zinc blende GaN with Be on 4.17% of the cation sites and Hf on 4.17% of the cation sites, stress-free, one quasi-random Ga44Be2Hf2N48 cell | r2SCAN (remark: not checked against measurements) | unit-cell parameter a 4.499 Å
cubic zinc-blende GaN with 4.17% of the cations substituted by Sr and 4.17% by Sn, σ = 0, single SQS configuration, Ga44Sr2Sn2N48 | r2SCAN (remark: not checked against measurements) | unit-cell parameter a 4.560 Å
ZnO with 25% cation-site Be doping in the layered-hexagonal (h-BN-type) phase, layers held planar, on a wurtzite-phase (0001) template at +3% epitaxial strain, single quasirandom Zn36Be12O48 supercell | r2SCAN (remark: not checked against measurements) | unit-cell parameter a 3.190 Å | c-axis length 4.740 Å
cubic zinc-blende ZnO with 25% of the cations substituted by Na and 25% by Sc, σ = 0, single SQS configuration, Zn24Na12Sc12O48 | LDA (remark: not checked against measurements) | unit-cell parameter a 4.657 Å